{"compound": "Fe2CoNi4", "space_group": "I4/mmm", "system": "(110) surface, 7.0 Å film", "method": "r²SCAN", "density of states N(E) averaged over approximately EF ± 0.2 eV [states/eV per atom]": 0.921, "spin polarization around the Fermi energy [%]": -66.37, "maximum site-projected spin moment [Bohr magnetons]": 3.245}
{"compound": "(110) orthorhombic Mo2RhNi surface", "space_group": "Pmmm, No. 47", "system": "thickness t = 11.0 Å", "method": "TASK", "density of states N(E) averaged over approximately EF ± 0.2 eV [states/eV per atom]": 0.932}
{"compound": "Mo2Ru5", "space_group": "R-3m", "system": "(0001) surface, 15.5 Å film", "method": "GGA-PBEsol", "density of states N(E) averaged over approximately EF ± 0.2 eV [states/eV per atom]": 1.117}
{"compound": "(100) MoSi2-type Au2Al surface", "system": "thickness t = 10.0 Å", "method": "LDA", "density of states N(E) averaged over approximately EF ± 0.2 eV [states/eV per atom]": 0.339}
{"compound": "(100) tetragonal La5PSe4 surface", "space_group": "I4/mmm, No. 139", "system": "thickness t = 8.5 Å", "method": "GGA-PBEsol", "density of states N(E) averaged over approximately EF ± 0.2 eV [states/eV per atom]": 0.657}
{"compound": "TaAuAl", "space_group": "P4/nmm", "system": "(001) surface, 8.7 Å film", "method": "GGA-PBEsol", "density of states N(E) averaged over approximately EF ± 0.2 eV [states/eV per atom]": 0.431}
{"compound": "Au2Cu3InSn6", "space_group": "P-3m1", "system": "(10-10) surface, 11.2 Å film", "method": "r2SCAN+SOC", "density of states N(E) averaged over approximately EF ± 0.2 eV [states/eV per atom]": 0.376}
{"compound": "(101) tetragonal Hf5RhSb2 surface", "space_group": "I4/mcm, No. 140", "system": "thickness t = 12.2 Å", "method": "r²SCAN", "density of states N(E) averaged over approximately EF ± 0.2 eV [states/eV per atom]": 0.870}
{"compound": "(101) tetragonal Zr3Pd2Al surface", "space_group": "P4/mmm, No. 123", "system": "thickness t = 11.7 Å", "method": "r²SCAN", "density of states N(E) averaged over approximately EF ± 0.2 eV [states/eV per atom]": 0.790}
{"compound": "TiMo6", "space_group": "Fmmm", "system": "(001) surface, 15.4 Å film", "method": "GGA-PBEsol", "density of states N(E) averaged over approximately EF ± 0.2 eV [states/eV per atom]": 0.807}
{"compound": "orthorhombic Hf2ZnC", "space_group": "Cmcm, No. 63", "method": "vdW-DF3-opt1", "density of states N(E) averaged over approximately EF ± 0.2 eV [states/eV per atom]": 0.411}
{"compound": "Ca2Au2Zn", "system": "film, in (100) orientation,, ≈11-Å-thick layer, indices in the ordered crystal's lattice basis", "method": "GGA-PBEsol", "remark": "doubtful", "density of states N(E) averaged over approximately EF ± 0.2 eV [states/eV per atom]": 0.451}
{"compound": "(110) tetragonal MoNiCu2 surface", "space_group": "P4mm, No. 99", "system": "thickness t = 3.7 Å", "method": "LDA", "density of states N(E) averaged over approximately EF ± 0.2 eV [states/eV per atom]": 0.677}
{"compound": "(100) tetragonal Ca4Mg surface", "space_group": "I4/m, No. 87", "system": "thickness t = 9.6 Å", "method": "GGA-PBEsol", "density of states N(E) averaged over approximately EF ± 0.2 eV [states/eV per atom]": 1.204}
{"compound": "tetragonal Ir3Ni", "space_group": "I4/mmm, No. 139", "method": "optPBE-vdW", "density of states N(E) averaged over approximately EF ± 0.2 eV [states/eV per atom]": 1.289, "Fermi-surface average of vF [10⁵ m/s]": 3.596}
{"compound": "(11-20) rhombohedral ScPt4Al3 surface", "space_group": "R-3m, No. 166", "system": "thickness t = 8.6 Å", "method": "HSE12s", "density of states N(E) averaged over approximately EF ± 0.2 eV [states/eV per atom]": 0.342}
{"compound": "monoclinic NbCuTe2", "space_group": "P2_1/m, No. 11", "method": "r2SCAN+SOC", "density of states N(E) averaged over approximately EF ± 0.2 eV [states/eV per atom]": 0.310}
{"compound": "(110) tetragonal Sc5Ag4In surface", "space_group": "P4/mmm, No. 123", "system": "thickness t = 7.2 Å", "method": "HSEsol", "density of states N(E) averaged over approximately EF ± 0.2 eV [states/eV per atom]": 0.746}
{"compound": "(001) monoclinic CoNi surface", "space_group": "C2/m, No. 12", "system": "thickness t = 15.1 Å", "method": "GGA-PBEsol", "density of states N(E) averaged over approximately EF ± 0.2 eV [states/eV per atom]": 1.142, "spin polarization around the Fermi energy [%]": -73.44, "maximum site-projected spin moment [Bohr magnetons]": 1.741}
{"compound": "(100) tetragonal V2Pd surface", "space_group": "P4/nmm, No. 129", "system": "thickness t = 5.9 Å", "method": "r²SCAN", "remark": "doubtful", "density of states N(E) averaged over approximately EF ± 0.2 eV [states/eV per atom]": 0.670, "spin polarization around the Fermi energy [%]": 42.22, "maximum site-projected spin moment [Bohr magnetons]": 2.072}
{"compound": "Zr2Co2Cu", "space_group": "P4/mbm", "system": "(100) surface, 13.2 Å film", "method": "HSE12s", "density of states N(E) averaged over approximately EF ± 0.2 eV [states/eV per atom]": 0.772}
{"compound": "(001) orthorhombic Ru5Ir6Co surface", "space_group": "Immm, No. 71", "system": "thickness t = 11.3 Å", "method": "r2SCAN+rVV10", "density of states N(E) averaged over approximately EF ± 0.2 eV [states/eV per atom]": 1.018, "spin polarization around the Fermi energy [%]": -11.21, "maximum site-projected spin moment [Bohr magnetons]": 1.991}
{"compound": "(110) cubic BaSrMgIn surface", "space_group": "F-43m, No. 216", "system": "thickness t = 5.8 Å", "method": "r²SCAN", "density of states N(E) averaged over approximately EF ± 0.2 eV [states/eV per atom]": 0.904}
{"compound": "orthorhombic Sc5AsSe4", "space_group": "Immm, No. 71", "method": "rev-vdW-DF2", "density of states N(E) averaged over approximately EF ± 0.2 eV [states/eV per atom]": 0.521}